{"formula": "MgPdGa", "case": "(10-10) slab, about 8 Å thick (on the ordered crystal's own axes), with Y for the outermost Ga", "xc": "HISS", "E_vac − EF [eV]": 3.59}